DFT results

cubic GaN, H_i[0] defect, supercell size: 32 atoms, chemical potential limit: Ga-rich
functional: LDA
remark: doubtful: it includes the strain energy of another functional's geometry
defect formation enthalpy ΔH_f: 2.6 eV

ordered AlTe0.5Se0.5 (R3m, no. 160), Al_i[0] defect, 52-atom supercell, referenced to the pure elements
functional: optB88-vdW
remark: doubtful: it includes the strain energy of another functional's geometry
defect formation enthalpy ΔH_f: 2.0 eV

ordered Mo0.25W0.75 (I4/mmm, no. 139), Nb_Mo defect, +1% equibiaxial strain parallel to (001), Nb doping level 25%
functional: PBEsol
N(E) within ~0.4 eV of E_F: 0.469 states/eV per atom

AlN (F-43m), (110) surface, 15.5 Å film
functional: LAK
remark: doubtful: it includes the strain energy of another functional's geometry
surface formation energy: 2.5 J m-2